r2SCAN predicts that La3Ni2RhSn3 (space group P-62m) has a nearest neighbours (Rh–Sn) of 2.80 Å, a nearest neighbours (Ni–Sn) of 2.86 Å and a nearest neighbours (La–Ni) of 3.07 Å.
r2SCAN gives V5Ru6Pd (space group Immm) a nearest neighbours (V–Ru) of 2.51 Å and a nearest neighbours (Ru–Pd) of 2.72 Å.
r2SCAN gives V12AuAl3 (space group Pmmm) a nearest neighbours (V–V) of 2.31 Å, a nearest neighbours (V–Al) of 2.67 Å and a nearest neighbours (V–Au) of 2.69 Å.
r2SCAN predicts that AgCrTiSe4 (space group Ima2) has a nearest neighbours (Ti–Se) of 2.51 Å, a nearest neighbours (Ag–Se) of 2.54 Å and a nearest neighbours (Cr–Se) of 2.55 Å.
r2SCAN predicts that Y2FeRhAl4 (space group Amm2) has a nearest neighbours (Fe–Al) of 2.54 Å, a nearest neighbours (Rh–Al) of 2.55 Å, a nearest neighbours (Y–Rh) of 2.85 Å and a nearest neighbours (Y–Fe) of 2.86 Å.
r2SCAN predicts that MnHf3Se6 (space group R-3) has a nearest neighbours (Mn–Se) of 2.67 Å and a nearest neighbours (Hf–Se) of 2.68 Å.
r2SCAN gives SrLa2Cu2 (space group P4/mbm) a nearest neighbours (Cu–Cu) of 2.76 Å, a nearest neighbours (La–Cu) of 3.04 Å and a nearest neighbours (Sr–Cu) of 3.39 Å.
r2SCAN+rVV10 predicts that Pb5Bi2S8 (space group P-3m1) has a nearest neighbours (Bi–S) of 2.74 Å and a nearest neighbours (Pb–S) of 2.95 Å.
r2SCAN+rVV10 gives CaBi3S6 (space group P21/m) a nearest neighbours (Bi–S) of 2.64 Å and a nearest neighbours (Ca–S) of 2.91 Å.
r2SCAN predicts that Rb2NaNpF6 (space group P-1) has a nearest neighbours (Na–F) of 2.28 Å, a nearest neighbours (Np–F) of 2.30 Å and a nearest neighbours (Rb–F) of 2.86 Å.
r2SCAN predicts that LaSc2Ru (space group P4/mmm) has a nearest neighbours (Sc–Ru) of 2.76 Å and a nearest neighbours (La–La) of 3.27 Å.
r2SCAN gives Zr3CSb (space group Cmcm) a nearest neighbours (Zr–C) of 2.32 Å and a nearest neighbours (Zr–Sb) of 2.93 Å.
r2SCAN predicts that MnPd3Pt2 (space group Cmmm) has a nearest neighbours (Mn–Pd) of 2.73 Å, a nearest neighbours (Pd–Pd) of 2.75 Å and a nearest neighbours (Pd–Pt) of 2.75 Å.
r2SCAN+rVV10 gives C5H6N4O5 (space group P21/c) a nearest neighbours (H–N) of 1.04 Å, a nearest neighbours (C–H) of 1.08 Å, a nearest neighbours (O–N) of 1.22 Å and a nearest neighbours (C–N) of 1.34 Å.
r2SCAN+rVV10 gives Ag2ZnBr2Cl2 (space group Pmn21) a nearest neighbours (Zn–Cl) of 2.25 Å, a nearest neighbours (Zn–Br) of 2.41 Å and a nearest neighbours (Ag–Cl) of 2.54 Å.
r2SCAN predicts that KYB12 (space group Fm-3m) has a nearest neighbours (B–B) of 1.68 Å, a nearest neighbours (K–B) of 3.05 Å and a nearest neighbours (Y–B) of 3.05 Å.